Computed values

Calculations on Ti4SiPd [P-6m2] with DFT (r2SCAN) yield a density of states within about 0.2 eV of the Fermi level of 0.843 states/eV per atom.
With DFT-LDA, we obtain for TaNbCN [P3m1] a density of states within about 0.2 eV of the Fermi level of 0.609 states/eV per atom and a mean Fermi velocity of 3.759 10⁵ m/s.
With DFT (r2SCAN), we obtain for Mo3WN4 [P2/m] a density of states within about 0.2 eV of the Fermi level of 0.439 states/eV per atom.
Calculations on ZrMoS4 [P-6m2] (+0.75% uniaxial strain along [11-20]) with DFT (r2SCAN) (remark: doubtful) yield a density of states within about 0.2 eV of the Fermi level of 0.138 states/eV per atom.
With TPSS, we obtain for CrBrCl [P4/nmm] a density of states within about 0.2 eV of the Fermi level of 1.413 states/eV per atom, a spin polarisation near the Fermi level of 100 % and a largest spin moment on one atom of 3.836 μB.
With DFT (PBE), we obtain for Zr2CSi [R-3m] a density of states within about 0.2 eV of the Fermi level of 0.363 states/eV per atom and a mean Fermi velocity of 5.537 10⁵ m/s.
Calculations on ZrP [P63/mmc] (on the lattice of ZrAs) with DFT-LDA yield a density of states within about 0.2 eV of the Fermi level of 0.311 states/eV per atom.
With DFT (PBE), we obtain for mercuric telluride [P63/mmc] (remark: doubtful) a density of states within about 0.2 eV of the Fermi level of 0.370 states/eV per atom.
Calculations on BiRuO3 [R3c] (+3% biaxial strain in the (0001) plane, other dimensions held) with DFT (r2SCAN) yield a density of states within about 0.2 eV of the Fermi level of 0.667 states/eV per atom, an energy relative to the unstrained cell of 30.70 meV/atom and a mean in-plane stress, positive in tension of 12.89 GPa.
With DFT-LDA, we obtain for SnAl [P63/mmc] (on the lattice of GaSn) a density of states within about 0.2 eV of the Fermi level of 0.455 states/eV per atom and a mean Fermi velocity of 10.59 10⁵ m/s.
With DFT (PBEsol), we obtain for VTiCN [P4/mmm] a density of states within about 0.2 eV of the Fermi level of 0.528 states/eV per atom and a mean Fermi velocity of 4.922 10⁵ m/s.
Calculations on Hf3CN2 [Immm] with WC yield a density of states within about 0.2 eV of the Fermi level of 0.255 states/eV per atom.
Calculations on Ba2MgOsO6 [Fm-3m] (at 3 GPa) with WC yield a density of states within about 0.2 eV of the Fermi level of 0.501 states/eV per atom, a spin polarisation near the Fermi level of 57.07 % and a largest spin moment on one atom of 0.943 μB.
Calculations on Si2GeSn [P-6m2] (+1.2% biaxial strain in the (0001) plane) with DFT-LDA yield a density of states within about 0.2 eV of the Fermi level of 0.133 states/eV per atom, an energy relative to the unstrained cell of 3.484 meV/atom and a mean in-plane stress, positive in tension of 1.918 GPa.
Calculations on Ni2NCl [P3m1] with DFT (PBE) yield a density of states within about 0.2 eV of the Fermi level of 0.769 states/eV per atom and a mean Fermi velocity of 2.528 10⁵ m/s.
With DFT (r2SCAN), we obtain for alpha-ditantalum carbide a density of states within about 0.2 eV of the Fermi level of 0.227 states/eV per atom and a mean Fermi velocity of 4.536 10⁵ m/s.
Calculations on A15 V3Si [Pm-3n] with rSCAN yield a density of states within about 0.2 eV of the Fermi level of 1.445 states/eV per atom.
With DFT (PBE), we obtain for Rb [Im-3m] a density of states within about 0.2 eV of the Fermi level of 0.903 states/eV per atom and a mean Fermi velocity of 7.341 10⁵ m/s.
With DFT (PBEsol), we obtain for NiCoB [Fmmm] (-2.4% biaxial strain in the (100) plane) a density of states within about 0.2 eV of the Fermi level of 0.807 states/eV per atom, a spin polarisation near the Fermi level of -21.24 %, a largest spin moment on one atom of 0.538 μB, an energy relative to the unstrained cell of 17.64 meV/atom and a mean in-plane stress, positive in tension of -14.35 GPa.
With DFT (PBEsol), we obtain for Ni3PtGe2Si2 [Pm] a density of states within about 0.2 eV of the Fermi level of 0.308 states/eV per atom.
With DFT (PBE), we obtain for Li4Nb3Ti [Im-3m] (-2% biaxial strain in the (111) plane) a density of states within about 0.2 eV of the Fermi level of 0.516 states/eV per atom.
Calculations on indium(II) selenide [P63/mmc] with DFT (PBEsol) yield a density of states within about 0.2 eV of the Fermi level of 0.322 states/eV per atom, a mean Fermi velocity of 7.853 10⁵ m/s and an energy relative to the I4/mcm structure of 0.92 meV/atom.
With DFT (PBEsol), we obtain for GePb4 [R-3m] a density of states within about 0.2 eV of the Fermi level of 0.291 states/eV per atom, a shear modulus (Hill average) of 10.30 GPa, a Young's modulus (Hill average) of 28.06 GPa, an elastic constant C11 of 47.95 GPa, an elastic constant C12 of 24.39 GPa and an elastic constant C13 of 27.53 GPa.
With DFT (PBE), we obtain for YBaAs [I4/mmm] (-1% biaxial strain in the (110) plane) a density of states within about 0.2 eV of the Fermi level of 1.020 states/eV per atom, an energy relative to the unstrained cell of 2.238 meV/atom and a mean in-plane stress, positive in tension of -1.249 GPa.